Fe2ZnSi (P4/mmm) (+1.5% uniaxial strain along [001]) was studied in LDA, where its element-resolved orbital moment for the most magnetic element equals 0.040 μB.
Within HSE, InLaCa₂Si (I4mm, tetragonal) is found to have a near-Fermi-level density of states (DOS, window half-width ≈ 0.2 eV) of 0.717 states/eV per atom.
CuCaO₂ (Cmmm, orthorhombic) (+3% (010) biaxial strain) was studied in r²SCAN+D3(BJ), where its mean atomic volume equals 12.1 Å3/atom.
W3Pd2 (I4/mmm) was studied in PBEsol+SOC, where its mean atomic volume equals 15.1 Å3/atom.
Within PBEsol+D3, K₃SbO₄ (Imm2, orthorhombic) is found to have a conduction-band effective mass of 0.49 m_0.
GaCoFeRu (F4̄3m, cubic) was studied in GGA-PBEsol, where its unit-cell edge length a equals 5.798 Å, its theoretical density equals 9.732 g cm⁻³ and its nearest-neighbor distance averaged over all atoms equals 2.511 Å.
C10H8I2N2Pt (C2/c) was studied in rVV10, where its formation energy from the elements equals -0.14 eV atom⁻¹.
Within HSE, Au₄NbCd₃ (P4/mmm, tetragonal) (with the lattice vectors of Mg₃NbAu₄) is found to have a near-Fermi-level density of states (DOS, window half-width ≈ 0.2 eV) of 0.362 states/eV per atom.
Within vdW-DF, NbReS3Se (P3m1) (remark: doubtful: it includes the strain energy of another functional's geometry) is found to have a formation energy from the elements of -0.65 eV atom⁻¹.
Within HSE, GaAlIn₂Se₆ (P1, triclinic) ([001] axis strained uniaxially by +2.25%) is found to have a calculated Eg of 1.98 eV.
C₄H₅N₂O₃P (P2₁/c, monoclinic) (under 4 GPa pressure) was studied in r²SCAN (remark: doubtful), where its hole effective mass mh* harmonically averaged over directions equals 2.480 m_0.
PbMgK₂I₆ (Fm3̄m, cubic) was studied in GGA-PBEsol, where its mean atomic volume equals 43.0 Å3/atom.
SNF (P4̄2₁c, tetragonal) (under 2 GPa pressure) was studied in mBJ, where its calculated direct band gap equals 5.021 eV.
CaIrSiSn (Cmc2₁, orthorhombic) (under 2 GPa pressure) was studied in GGA-PBEsol, where its mean atomic volume equals 19.3 Å3/atom.
AlGaIn₅As₇ (R3m, rhombohedral) was studied in GGA-PBEsol, where its mean atomic volume equals 21.4 Å3/atom.
Within OFR2, CoVGe (Pnma, orthorhombic) (+2% (100) biaxial strain) is found to have a near-Fermi-level density of states (DOS, window half-width ≈ 0.4 eV) of 0.960 states/eV per atom.
AlInNa₂Te₄ (I4̄, tetragonal) was studied in GGA-PBEsol (remark: without LO-TO splitting), where its highest optical phonon frequency at Γ equals 318 1/cm.
c-titanium(IV) sulfide was studied in r²SCAN+SOC, where its calculated Eg equals 0.00 eV. Experimentally, TiS2 (CdI2 type, P-3m1) has a band gap of 0.3 eV (single crystal).
CaTl2Se2O8 (R-3m) was studied in MS0, where its mean atomic volume equals 16.2 Å3/atom.
Ag₃Pt (I4/mmm, tetragonal) was studied in HSE, where its θD from the mean sound velocity equals 226.5 K.
ZnPd₃ (Cmmm, orthorhombic) (with the lattice vectors of Pd₃Au) was studied in GGA-PBEsol, where its compression modulus equals 130 GPa.
Bi2SbTe3 (P-3m1) (-1.5% uniaxial strain along [0001]) was studied in PET-OMat-S+D3(BJ) (machine-learned potential), where its mean atomic volume equals 32.9 Å3/atom.
Bi₂AlGa (Pmm2, orthorhombic) (+3% equibiaxial strain in (001), other strain components zero) was studied in LDA, where its calculated Eg equals 0.00 eV.
Al₃Ga₂NP₄ (R3m, rhombohedral) was studied in HSE, where its calculated direct band gap equals 1.080 eV.
Cu₄PtAl₃ (P2/m, monoclinic) was studied in optPBE-vdW (remark: doubtful: it includes the strain energy of another functional's geometry), where its formation energy from the elements equals -0.29 eV atom⁻¹.
Within SevenNet-l3i5 (machine-learned potential), anti-rutile dititanium nitride (+1.2% (110) biaxial strain) is found to have a strain energy per atom of 4.439 meV atom⁻¹ and an average in-plane normal stress (+ tensile, − compressive) of 4.637 GPa.
Within PET-MAD-S 1.6 (machine-learned potential), HgCd₅S₃Te₃ (Cm, monoclinic) (+1.6% (001) biaxial strain) is found to have a mean atomic volume of 30.5 Å3/atom.
Within LDA, carbon dioxide (CO₂) (P4₂/mnm, tetragonal) (under 2 GPa pressure) is found to have a lowest zone-center optical phonon frequency (negative if imaginary) of 154.3 1/cm.
Ta3NbO10 (P1) (+3% uniaxial strain along [100]) was studied in GW (G0W0@PBEsol), where its calculated Eg equals 4.42 eV.
palladium monosilicide (PdSi) (Pm3̄m, cubic) (under 3 GPa pressure) was studied in HSE12, where its near-Fermi-level density of states (DOS, window half-width ≈ 0.2 eV) equals 0.244 states/eV per atom and its average vF equals 12.04 10⁵ m/s.
stannite-type CuMn2InSe4 (I-42m) (-1% uniaxial strain along [110]) was studied in vdW-DF-C09, where its net magnetic moment μ equals 0.00 μB per atom.
Within r²SCAN+rVV10, Sn₃ZnO₄ (P4mm, tetragonal) is found to have a mean atomic volume of 17.0 Å3/atom.